cubic RuSe₂, neutral antisite ruthenium on the selenium sublattice, 24-atom simulation cell by LAK -> net μ_spin per cell 2 μB, max. atomic spin moment ms 1.435 μB
Ni₅Pt₃Fe₄ (P4/mmm, No. 123), neutral platinum vacancy (next to 8 Fe and 4 Ni), 48-atom simulation cell by r2SCAN -> average outward relaxation of the first-neighbor shell around the defect -0.046 angstrom, maximum host-atom displacement 0.084 angstrom
(010)-oriented SrO₂ surface (C2/c, No. 15), thickness t = 7.6 Å by HISS -> E_vac − E_VBM 5.16 eV
Mo₂NbSi₆ (C222, No. 21), hafnium dopant on a molybdenum site, 1 out of 8 by MACE-MPA-0 (machine-learned potential) -> substitution energy 0.51 eV
HfWSi (Pnma), neutral W vacancy, 24-atom cell by vdW-DF3-opt2 -> DOS near EF (about ±0.4 eV) 0.385 states/eV per atom
ZnBeMg₄S₄Se₂ (Amm2, No. 38) by MN15-L -> theoretical bandgap energy 2.32 eV
(110)-oriented Gd₂Ge₂O₇ surface (C2/m, No. 12), thickness t = 16.6 Å by HSE06 -> theoretical bandgap energy 5.19 eV
ordered Cu₂CdSiTe₁.₅S₂.₅ (Pm, No. 6) by LDA (remark: doubtful: it includes the strain energy of another functional's geometry) -> enthalpy of mixing ΔH_mix from the Pmn21 end members Cu₂CdSiS₄ and Cu₂CdSiTe₄ 51.85 meV/atom